Calculated properties

According to HSE06, wurtzite ZnSe (P6₃mc) has a theoretical energy band gap of 2.47 eV. In experiments on it, the band gap is 2.8 eV (wurtzite).

At the evGW0@PBEsol level, Zn₂SeTe (P3m1) shows a theoretical energy band gap of 1.54 eV. In experiments on ZnSe0.5Te0.5 (alloy, F-43m), the band gap is 2.3 eV.

At the PBEsol level, Ca₂Zn₂In (Immm) shows a theoretical energy band gap of 0.00 eV.

At the HSE06 level, VPd2Pt (P4/mmm) (-2.4% biaxial strain in the (100) plane) shows a theoretical energy band gap of 0.00 eV.

At the AM05 level, rutile RuO₂ (+0.5% uniaxial strain parallel to [100]) shows a theoretical energy band gap of 0.00 eV. When unstrained RuO2 (rutile, P42/mnm) is measured, the band gap is 0 eV (metallic, no gap).

At the WC level, NbSi₄C₅ (I4̄m2) shows a theoretical energy band gap of 0.00 eV.

At the HSE06 level, BaSi2 (P63/mmc) shows a theoretical energy band gap of 0.00 eV. In experiments on BaSi2 (Pnma), the band gap is 1.3 eV.

According to PBEsol+DMFT, CoNiAgIr (Pmm2) (under uniaxial strain of +1% in the [010] direction, other dimensions fixed) has a theoretical energy band gap of 0.00 eV.